We ran SevenNet-0 (machine-learned potential) on PtPdSi2 in Pmc21, No. 26 and found that its volume is 15.3 Å³ per atom.

When the (010) surface of monoclinic Cu2GeS3 in Cc (11.2 Å film) is calculated with r2SCAN meta-GGA, the electron affinity is 4.43 eV.

We ran PBE+D3(BJ) on CuPt-ordered InP0.5As0.5 (remark: doubtful: it includes the strain energy of another functional's geometry) and found that its energy of formation is -0.18 eV per atom.

When NiCoSi4 in R-3m is calculated with MACE-MPA-0 (machine-learned potential), the volume is 13.1 Å³ per atom.

We ran DFT (PBEsol) on the rock-salt ScN(001) surface in Fm-3m, No. 225 (8.9-Å-thick slab) and found that its work function is 3.55 eV.

We ran r2SCAN+rVV10 on a nanosheet of CdI2-type FeBr2 in P-3m1, No. 164 (2 monolayers) and found that its work function is 5.24 eV.

We ran r2SCAN+rVV10 on Cl substituting for Br in VPBr in P63mc (1 in 8) (remark: doubtful: it includes the strain energy of another functional's geometry) and found that its substitution energy is -0.48 eV.

When the (001) surface of tetragonal WSi2 in I4/mmm (15.7 Å film) is calculated with WC, the density of states within about 0.2 eV of the Fermi level is 0.368 states/eV per atom.

We ran MACE-MPA-0 (machine-learned potential) on the orthorhombic ZnGeN2(100) surface (5.5-Å-thick slab) and found that its surface energy is 1.40 J/m².

When an As atom occupying a Te lattice site in CdTe in P3m1, No. 156 (substitution level 1/18) is calculated with MACE-MPA-0 (machine-learned potential), the substitution energy is 0.87 eV.

When a Bi atom occupying a Si lattice site in beta-Y2Si2O7 in C2/m, No. 12 (substitution level 1/6) is calculated with DFT (PBEsol), the net spin moment of the cell is 0.999 μB and the largest spin moment on one atom is 0.289 μB.

When a slab cut parallel to the (10-10) plane of Sr2MgH6 (thickness t ≈ 9 Å (ordered-cell indices), I substitution at the outermost H sites) is calculated with r2SCAN meta-GGA, the electron affinity is 2.86 eV.

We ran DFT (PBE) on the ordered Hf0.5Zr0.5O2(100) surface in Pmmn, No. 59 (5.4-Å-thick slab) (remark: doubtful: it includes the strain energy of another functional's geometry) and found that its surface energy is 1.68 J/m².

We ran DFT-LDA on the CdSiO3(100) surface in C2/m, No. 12 (20.2-Å-thick slab) (remark: doubtful: it includes the strain energy of another functional's geometry) and found that its surface energy is 0.44 J/m².

We ran DFT (PBEsol) on a neutral missing Ti atom (site 3 of 3) in ordered TiGe0.5Si1.5 in C222, No. 21 (cell size N_atoms = 24) and found that its density of states within about 0.4 eV of the Fermi level is 0.453 states/eV per atom.

When Zr2WTiSe8 in C2/m, No. 12 is calculated with rev-vdW-DF2, the energy of formation is -1.01 eV per atom.

We ran DFT (PBE) on an Al atom occupying a Si lattice site in ordered Si0.5Ge0.5 in P3m1, No. 156 (substitution level 1/18) and found that its lattice constant a is 3.954 Å, its lattice constant c is 6.519 Å, its mean distance from the doped site to its 4 nearest neighbours is 2.457 Å and its change in volume per atom is 0.600 %.

When a neutral Li interstitial in ZnO in P42/mnm (32-atom cell) is calculated with r2SCAN meta-GGA, the largest shift of a host atom is 0.306 Å.

When the ordered Ge0.4Si0.6(001) surface in C2/m, No. 12 (5.4-Å-thick slab passivated with hydrogen) is calculated with DFT-LDA, the electron affinity is 3.32 eV.

We ran DFT-LDA on the B2 CoFe(110) surface in Pm-3m, No. 221 (6.0-Å-thick slab) and found that its work function is 4.31 eV.

When neutral antisite Ti on the Nb sublattice in TiNbCN in P-1, No. 2 (32-atom cell, μ_i = μ_i(pure element)) is calculated with DFT (PBEsol), the defect formation energy is -1.03 eV.

When the Th2S3-type Ti2O3(100) surface in Pnma, No. 62 (15.8-Å-thick slab) is calculated with DFT (PBE), the surface energy is 1.24 J/m².

When a neutral missing Sn atom (3-fold site) in Sn2GeSTe2 in P3m1, No. 156 (24-atom cell, μ_i = μ_i(pure element)) is calculated with DFT (PBE), the defect formation energy is 0.67 eV.

When the ordered Ga0.5Al0.5P(010) surface in Pmc21, No. 26 (20.0-Å-thick slab) is calculated with r2SCAN meta-GGA, the surface energy is 0.94 J/m².